When GaP:Si (F-43m, N_Si = 7.7×10²⁰ cm⁻³, 3.12% of P sites) (periodic array of neutral dopants, at the undoped r2SCAN lattice) is calculated with DFT (r2SCAN) (remark: the same calculation in HSE06 missed its lab check), the change from spin-orbit coupling in the optical effective mass (undoped host with as many holes in rigid bands) is 5 %.
We ran r2SCAN on r2SCAN+rVV10 geometries on γ-InSe (R3m) doped with P on 3.12% of the Se sites (5.3×10²⁰ cm⁻³) (bulk layered crystal, periodic array of neutral dopants, site beside 3 In (in its layer's lower half, along z), at the undoped r2SCAN+rVV10 lattice, site symmetry 3m) (remark: the same calculation in HSE06 missed its lab check; another form is close in energy, and other methods may prefer it) and found that its change from spin-orbit coupling in the optical effective mass (undoped host with as many holes in rigid bands) is 1 %.
We ran DFT (r2SCAN) on Mg-doped AlP (F-43m, 6.25% of Al sites substituted, 1.5×10²¹ cm⁻³) (periodic array of neutral dopants, at the undoped r2SCAN lattice) (remark: the same calculation in HSE06 missed its lab check) and found that its change from spin-orbit coupling in the optical effective mass (undoped host with as many holes in rigid bands) is 3 %.
We ran r2SCAN on r2SCAN+rVV10 geometries on γ-InSe (R3m) doped with Cd on 2% of the In sites (3.4×10²⁰ cm⁻³) (bulk layered crystal, periodic array of neutral dopants, site beside 3 Se and 1 In (in its layer's upper half, along z), at the undoped r2SCAN+rVV10 lattice, site symmetry 3m) (remark: the same calculation in HSE06 missed its lab check; another form is close in energy, and other methods may prefer it) and found that its change from spin-orbit coupling in the optical effective mass (undoped host with as many holes in rigid bands) is 1 %.
We ran DFT (r2SCAN) on MgZnO2 (Pmc2₁) with 3.12% Mo on the Zn site, 6.6×10²⁰ Mo atoms/cm³ (ordered alloy, periodic array of neutral dopants, at the undoped r2SCAN lattice, site symmetry 1) (remark: the same calculation in HSE06 missed its lab check; another form is close in energy, and other methods may prefer it) and found that its change from spin-orbit coupling in the optical effective mass (undoped host with as many electrons in rigid bands) is 0.0 %.
When Ta-doped β-Ga2O3 (C2/m, 8.33% of Ga sites substituted, 3.2×10²¹ cm⁻³) (periodic array of neutral dopants, site beside 6 O, at the undoped r2SCAN lattice, site symmetry m) is calculated with DFT (r2SCAN) (remark: the same calculation in HSE06 missed its lab check; dopant states pin the Fermi level, so the carrier count is an estimate), the change from spin-orbit coupling in the optical effective mass (undoped host with as many electrons in rigid bands) is 0.0 %.